crystal, space group, case, theory, remark, result
"chlorine-on-oxygen substitutional defect in InGaZnO4 (amorphous, low density, 5.53 g/cm³)", -, "at an O site originally bonded to Ga at 1.85 Å, Zn at 1.93 Å, In at 2.14 Å, Fermi level at the conduction band minimum, against ½Cl2 and ½O2", HSE06 (relaxed in HSE06), a learned potential made the glass; not checked against measurements; one site in one model; includes a lasting rearrangement of the glass, formation energy (charge +1) 0.89 eV
β-Ga2O3, C2/m, "Bi on Ga's site, charge +1, spin 1/2, on the Ga site with 6 O at a mean 2.00 Å, about Cs symmetry, nucleus: O with 3 Ga at 1.89 to 2.12 Å and 1 Bi at 2.25 Å, 2.25 Å from the atom with the most spin, mean of 2 alike", DFT-HSE06, -, principal ¹⁷O hyperfine value (smallest in size) -31.7 MHz; principal ¹⁷O hyperfine value (middle in size) -31.8 MHz; principal ¹⁷O hyperfine value (largest in size) -79.0 MHz; core-polarization part of the isotropic ¹⁷O hyperfine coupling 12.8 MHz
"GaN(0001) with 75% of the surface Ga atoms terminated by OH and 25% by H2O, after adsorption of 3.8 HF/nm²", -, 1.05 nm² cell, r2SCAN+rVV10, "a rebuilt layer, which a real surface needn't reach; from a provisional projection; the polar slab has an unscreened field; the starting surface has a lower form", mean ICOHP of the intact back bonds to N before the modification (surface Ga bonded to 1 F of the added atoms) -5.57 eV; mean ICOHP of the intact back bonds to N after the modification (surface Ga bonded to 1 F of the added atoms) -5.43 eV
"the aqueous oxidation of the Si-Si bond of Si(OH)F-Si on an edge of a ten-atom cage cut from silicon and capped with H, as on a (100) face (a cluster model of silicon) by peracetic acid with HF", -, "3 further explicit waters, etchant at 1 mol/L, its parts already together, multistep oxidation", LC-ωPBE-D3(BJ)/SMD//B3LYP-D4, this method missed its lab check, "Gibbs energy of the reactant complex relative to the separated reactants (25 °C) 14.2 kJ/mol; Gibbs energy of the first intermediate relative to the separated reactants (adduct, 25 °C) 45.1 kJ/mol; Gibbs energy of the second intermediate relative to the separated reactants (adduct, 25 °C) 33.1 kJ/mol; Gibbs energy of the third transition state relative to the separated reactants (Si-O forms, Si-Si breaks, O-O breaks and 4 H transfers, 25 °C) 76.2 kJ/mol; Gibbs energy of the product complex relative to the separated reactants (25 °C) -509.7 kJ/mol"
α-Al2O3, R-3c, "nearest-neighbor Ca_Al–Si_Al pair, charge -1, spin 1/2, about C1 symmetry, nucleus: O with 1 Si at 1.75 Å and 3 Al at 1.87 to 2.15 Å, 1.75 Å from the atom with the most spin", DFT-HSE06, this charge is never the stable one, isotropic ¹⁷O hyperfine coupling a -110 MHz; axial ¹⁷O hyperfine coupling b (A∥ = a + 2b) -8.34 MHz; quadrupole coupling eQVzz/h of ¹⁷O -3.21 MHz; field-gradient asymmetry η 0.89; net spin on the atom (in its Voronoi cell) 0.057 electrons; net s spin on the atom (in its PAW sphere) 0.011 electrons
rutile-structured TiO2 with Ti-site co-substitution of 1 Zn and 2 Sb per 16-f.u. supercell, -, "lowest arrangement found, stress-free, space group P1", DFT-PBEsol, not checked against measurements; the rutile cell can't hold a distortion that may lower it, "lowest zone-center optical phonon (48-atom cell, no LO-TO splitting) 50 cm-1; highest zone-center optical phonon (48-atom cell, no LO-TO splitting) 809 cm-1"
"ZnEt2 adsorbed on bare tetragonal SrTiO3(001), TiO2-ended", -, "coverage 0.83 per nm², intact", rev-vdW-DF2//r2SCAN+rVV10, "not checked against measurements; the real surface's reconstruction is left out; at best metastable, as a reacted form is lower in r2SCAN+rVV10", adsorption energy (negative if bound) -1.22 eV
Ti2AlN, P63/mmc, "interstitial B, most stable site, B next to 3 Al and 6 Ti, B taken from B2H6 with release of H2", DFT-r2SCAN, not checked against measurements, solution energy (without zero-point energy) 0.93 eV; solution energy (with zero-point energy) 0.57 eV
near-surface diffusion of atomic N into the Ru(10-11) slab, -, "1.5 N atoms/nm², from its most stable site up to 2.15 Å deep to that 2.15 to 4.3 Å deep", rev-vdW-DF2, this method missed its lab check, overall barrier (without zero-point energy) 1.83 eV; zero-point correction to the barrier -0.02 eV; rate prefactor (300 °C) 8e+12 s⁻¹
reaction Ni(EtCp)2* → Ni(EtCp)* + (EtCp)* on Ni/Si-terminated NiSi(111) precovered with 3.9 CH3 per nm², -, 1.54 nm² cell, harmonic transition-state theory on rev-vdW-DF2, "this method missed its lab check on clean surfaces' barriers; a lower path may have been missed; DFT didn't follow the whole path; may be too fast, as any rise to the separated fragments isn't counted", log10 of the forward rate constant in s⁻¹ (200 °C) 0.1; log10 of the forward rate constant in s⁻¹ (300 °C) 2.3; log10 of the forward rate constant in s⁻¹ (400 °C) 3.9
gaseous YCl3(PMe3), -, name: trichloro(trimethylphosphine)yttrium, ωB97M-V without VV10//ωB97X-D3(BJ), not checked against measurements, mean static electronic polarizability 21.3 Å³
α-Bi2Te3, -, "Rh_Bi center, with the pure elements as reservoirs", rev-vdW-DF2 with HSE06 band edges, not checked against measurements, formation energy with Fermi level in mid gap 0.57 eV; most stable charge with Fermi level in mid gap 0.00 e
"thermal ALD, Ni(tmeda)Cl2 → N2H4, Ni on Ni(111)", -, "doses: 10 Pa for 2 s then 100 Pa for 10 s, with 5 s purges, tmeda: tetramethylethylenediamine", a mean-field microkinetic model on optB88-vdW//rev-vdW-DF2 (worse than guessing on published processes), "this model missed its lab check; the model has no sink for the precursor's carbon, so any that stays limits growth; no sign that the precursor is stable; saturation is unsure, as dense layers rebuild the surface", highest temperature of the ALD window (scanned from 50 to 400 °C) 400 °C
cubic BAs, F-43m, "Cl_i center, charge +1, no free-carrier scattering", r2SCAN + T-matrix and Boltzmann transport, "this method missed its lab check on dopants that give free carriers; rough, as an atom is too loosely held to be harmonic", lattice thermal conductivity at 300 K (1e17 defects/cm³) 1420 W/(m K); lattice thermal conductivity at 300 K (1e18 defects/cm³) 1200 W/(m K); lattice thermal conductivity at 300 K (1e19 defects/cm³) 544 W/(m K); lattice thermal conductivity at 300 K (1e20 defects/cm³) 148 W/(m K); lattice thermal conductivity at 300 K (1e21 defects/cm³) 53.7 W/(m K)
the gas-phase reaction Ga(iPr-amd) + H2O → Ga(OH) + HiPr-amd, -, "iPr-amd: N,N'-diisopropylacetamidinato", transition-state theory on CCSD(T)//PBE0-D3(BJ), not checked against measurements; the saddle lies below the separated products; the reactants first form a complex; the barrier from the reactants' complex may be much higher, log10 of the rate per molecule in s⁻¹ under 100 Pa of the co-reactant (200 °C) 2.7; log10 of the rate per molecule in s⁻¹ under 100 Pa of the co-reactant (300 °C) 2.5; log10 of the rate per molecule in s⁻¹ under 100 Pa of the co-reactant (400 °C) 2.4
Al(N(CH3)2)3 adsorbed on Al-terminated D023-ZrAl3(110), -, -, detailed balance with unit sticking on r2SCAN+rVV10//rev-vdW-DF2, the same calculation in rev-vdW-DF2 missed its lab check on binding energies, log10 of the desorption rate constant in s⁻¹ (200 °C) -12.2; log10 of the desorption rate constant in s⁻¹ (300 °C) -6.7; log10 of the desorption rate constant in s⁻¹ (400 °C) -2.8
β-Si3N4(0001) surface terminated with 6.0 NH2 and 6.0 NH per nm², -, "band of the symmetric Ru-C stretch of CH bonded to two C and Ru (mixed with the skeletal bend at Ru bonded to five C and N; one mode per cell) at the reacting site after the step N-H* + Ru(EtCp)(dmpd) → N-Ru(EtCp)* + Hdmpd (dmpd = 2,4-dimethylpentadienyl), 1.5 nm² cell", r2SCAN+rVV10, the product may have lower forms, mean length of the stretching bonds 2.150 Å; Cartesian force constant between the bond's two atoms (along the bond) 7.4 eV/Å²
Mg in place of one Si atom 2.3 Å below the Mo/Si-terminated tetragonal MoSi2(110) surface, -, -, RPBE on rescaled rev-vdW-DF2 geometries, the same calculation in rev-vdW-DF2 missed its lab check on pure metals, "substitution energy (Mg taken from solid Mg, Si returned to solid Si) 1.59 eV; segregation energy (from the like site 4.5 Å deep, negative if this site is favored) 0.08 eV"
rutile GeO2 (P42/mnm) doped with Ti on 2.08% of the Ge sites (7.5×10²⁰ cm⁻³), -, "periodic array of neutral dopants, at the undoped r2SCAN lattice, no spin-orbit coupling", TASK on r2SCAN geometries, not checked against measurements, mean energy of the second-lowest Ti d level in the conduction band (above the valence band edge) 6.17 eV; bottom of the second-lowest Ti d level in the conduction band (above the valence band edge) 5.70 eV; top of the second-lowest Ti d level in the conduction band (above the valence band edge) 6.46 eV; filling of the second-lowest Ti d level in the conduction band 0.0 %; share on Ti of the second-lowest Ti d level in the conduction band 42 %
gas-phase negative ion formation via e⁻ + FeBr(CO)3 → Fe(CO)3 + Br⁻, -, -, CCSD(T)//ωB97X-D3(BJ), not checked against measurements; some of this molecule's thresholds have a large triples correction; a ground state's spin is unsure; spin-contaminated, thermochemical threshold energy at 0 K -0.15 eV
α-cristobalite SiO2(101) with 4.9 single silanols per nm², -, "C atom (in C7H17HfN2O2; bonded to 3 H and C; one of 2 alike) of the adsorbed product of the step O-Hf(NEtMe)3* + HCOOH → O-Hf(NEtMe)2(O2CH)* + HNEtMe (earlier: Hf(NEtMe)4 binds at O-H and loses NEtMe as HNEtMe), coverage 0.61 per nm²", HSE06 ΔSCF on r2SCAN+rVV10 geometries, not checked against measurements; the product may have lower forms, core-level C 1s binding-energy shift (relative to C bonded to 3 H and C in gaseous Hf(NEtMe)4) -0.28 eV
the reaction Si3H8* → SiH3SiH2* + SiH3* on Co/Si-terminated CoSi(100) precovered with 0.6 iPr-dad per nm², -, "1.56 nm² cell, iPr-dad: 1,4-diisopropyl-1,4-diazabutadiene", r2SCAN+rVV10//rev-vdW-DF2, not checked against measurements; an adsorbate has partly split; an adsorbed state may be short-lived; it may split as it lands; the energy of spin polarization is rev-vdW-DF2's; the slab's lower magnetic state isn't used, reaction energy (each species adsorbed separately) -0.74 eV
monoclinic HfO2, -, "nearest-neighbor C_O–Mg_Hf pair, charge +1, spin 1/2, on the O site with 3 Hf at a mean 2.08 Å, about C1 symmetry, nucleus: C with 2 O at 1.41 to 1.43 Å, 1 Mg at 2.16 Å and 2 Hf at 2.40 to 2.66 Å, part of the defect and with the most spin", DD-PBE0 on HSE06 geometries, -, isotropic ¹³C hyperfine coupling a 84.0 MHz; axial ¹³C hyperfine coupling b (A∥ = a + 2b) 67.5 MHz; net spin on the atom (in its Voronoi cell) 0.594 electrons
zincblende CdTe, F-43m, "V_Cd center, charge -2", DFT-r2SCAN, -, Bader charge of Te (mean over 4 atoms 2.6 Å from the defect's centre) -0.52 e; Bader charge of Cd (mean over 12 atoms 4.5 Å from the defect's centre) 0.58 e